Computed values

Q: What does TASK give for N-on-O substitutional defect near the amorphous Al2O3/amorphous InGaZnO4 heterointerface (interface 2, depth 2.7 Å into a-InGaZnO4, CN(Ga) = 1, CN(In) = 2, CN(Zn) = 1) (remark: one site in one model; a metastable level in HSE06; a nearby site is lower; a lower state of another sort isn't counted; includes a wider rearrangement of the stack; an unsure charge correction; the same calculation in HSE06 missed its lab check)?
A: The (+3/+2) charge transition level above the a-InGaZnO4 VBM is 1.13 eV.